DFT results

ordered Ge0.375Si0.625 [Pm], Vac_Ge^{0} defect (site 1 of 3), 32 atoms/cell; DFT-PBE; mean outward displacement of first-shell atoms from the defect site -0.270 Å; max. displacement of host atoms 0.347 Å
GeSi2N4 [P2_1/m], C_N defect (site 3 of 4), 1 in every 16 substituted; DFT-PBEsol; energy of substitution 3.37 eV
GaAl5N3As3 [P3m1]; r²SCAN+rVV10; density of states within about 0.4 eV of the Fermi energy 0.062 states/eV per atom
NiFe [P-6m2], (11-20) facet, 8.6 Å thick film; DFT-PBEsol; net magnetization 1.68 μB per atom
ordered ZnS0.5Se0.5 [P-4m2], Vac_S^{0} defect, 32-atom supercell, referenced to the pure elements; DFT-r2SCAN; formation energy E_f 4.12 eV
Sn2CuAu [P-3m1]; DFT-PBEsol (remark: doubtful: it includes the strain energy of another functional's geometry); ΔH_mix relative to SnCu (P63/mmc) and SnAu (P63/mmc) -14.58 meV per atom
ordered Ge2.5Si0.5N4 [I-4], Vac_Ge^{0} defect (site 1 of 2), 28 atoms/cell; DFT-PBE; net spin magnetization integrated over the cell 4.001 Bohr magnetons; largest local magnetic moment (spin contribution) 0.487 Bohr magnetons
Mg2Sn, (111) thin film, ~12 Å thick; DFT-r2SCAN; calculated lowest direct bandgap 1.343 eV
TiIrO4 [Cmmm], (100) facet, 12.8 Å thick film; DFT-PBEsol; workfunction 5.89 eV
FeCo5 [P-6m2], Mn_Fe defect, x_Mn = 25%; DFT-PBEsol (remark: doubtful); density of states within about 0.4 eV of the Fermi energy 1.182 states/eV per atom; spin polarisation near the Fermi level -19.06 %; net spin magnetization integrated over the cell 32.55 Bohr magnetons; largest local magnetic moment (spin contribution) 2.181 Bohr magnetons
ZrMoN2 [P-6m2], (11-20) facet, 6.0 Å thick film; DFT-PBE; workfunction 3.58 eV
ordered Na0.5Li0.5Cl [P4/mmm]; PET-OMat-S (machine-learned potential) (remark: doubtful: the cell and its end members may not have kept one structure); ΔH_mix relative to NaCl (Fm-3m) and LiCl (Fm-3m) 37.56 meV per atom